Calculated properties

Task: estimate the r²SCAN result for RbRuO3 (space group R-3m).
Answer: ΔH_f -1.37 eV atom⁻¹

Task: estimate the PBEsol result for trigonal ordered Mg0.375Hg0.125Zn0.5Te (space group P3m1).
Answer: ΔH_f -0.50 eV atom⁻¹

Q: What does r²SCAN give for monoclinic K2ZrCu2S4 (space group C2/m)?
A: The ΔH_f is -1.31 eV atom⁻¹.

Task: estimate the r²SCAN result for MnFeCo2Ni4 (space group Pmm2).
Answer: ΔH_f -0.13 eV atom⁻¹

Q: What does BEEF-vdW give for Fe7Sn (space group I4/mmm)?
A: The ΔH_f is 0.03 eV atom⁻¹.

Q: What does rVV10 give for orthorhombic V2TiReS8 (space group Amm2)?
A: The ΔH_f is -0.99 eV atom⁻¹.

Task: estimate the r²SCAN result for orthorhombic ZrV2C2 (space group Immm).
Answer: ΔH_f -0.78 eV atom⁻¹

Q: What does HSE06 give for tetragonal LuCu4Al8 (space group I4/mmm) (remark: doubtful: it includes the strain energy of another functional's geometry)?
A: The ΔH_f is -0.30 eV atom⁻¹.

Q: What does optB88-vdW give for orthorhombic TaTiMo5Pd (space group Immm) (remark: doubtful: it includes the strain energy of another functional's geometry)?
A: The ΔH_f is -0.02 eV atom⁻¹.

Q: What does LDA give for rhombohedral TiVO3 (space group R3c) (remark: not the ground state; doubtful: it includes the strain energy of another functional's geometry)?
A: The ΔH_f is -2.88 eV atom⁻¹.

Task: estimate the HSE06 result for tetragonal La3O4At (space group P4/mmm).
Answer: ΔH_f -3.40 eV atom⁻¹

Task: estimate the PET-MAD-S 1.6 (machine-learned potential) result for monoclinic IrSbSe (space group P21/c).
Answer: ΔH_f -0.53 eV atom⁻¹

Q: What does r²SCAN give for Ga2AlPAs2 (space group Imm2)?
A: The ΔH_f is -0.54 eV atom⁻¹.

Task: estimate the PBEsol result for HfTiAsSb (space group P3m1) (P3m1 order with 38% unlike pairs).
Answer: ΔH_f -0.78 eV atom⁻¹

Q: What does r2SCAN+rVV10+SOC give for Sn4CGe3 (space group P3m1) (remark: doubtful: it includes the strain energy of another functional's geometry)?
A: The ΔH_f is 0.44 eV atom⁻¹.

Q: What does r2SCAN+rVV10 give for trigonal BaPbZn2O2S2 (space group P3m1)?
A: The ΔH_f is -1.58 eV atom⁻¹.

Task: estimate the PBEsol result for monoclinic Zr4HfCrN6 (space group C2/m).
Answer: ΔH_f -1.42 eV atom⁻¹

Task: estimate the mBEEF result for LiAuF2 (space group R-3m).
Answer: ΔH_f -1.98 eV atom⁻¹

Q: What does MACE-MPA-0+D3(BJ) (machine-learned potential) give for tetragonal La2ScAlO6 (space group I4/m)?
A: The ΔH_f is -3.66 eV atom⁻¹.

Task: estimate the PET-MAD-S 1.6+D3(BJ) (machine-learned potential) result for SnI3Br (space group Pmn21).
Answer: ΔH_f -0.77 eV atom⁻¹

Q: What does PBEsol give for trigonal CoRuNiSi6 (space group P3m1)?
A: The ΔH_f is -0.47 eV atom⁻¹.

Q: What does SevenNet-l3i5 (machine-learned potential) give for tetragonal Tl3NbO4 (space group I-42m)?
A: The ΔH_f is -1.49 eV atom⁻¹.

Q: What does optB88-vdW give for orthorhombic ordered Sr0.25Ba0.75TiO3 (space group Amm2) (remark: doubtful: it includes the strain energy of another functional's geometry)?
A: The ΔH_f is -3.67 eV atom⁻¹.

Task: estimate the vdW-DF-cx result for hexagonal CuSn (space group P6/mmm) (remark: doubtful: it includes the strain energy of another functional's geometry).
Answer: ΔH_f 0.04 eV atom⁻¹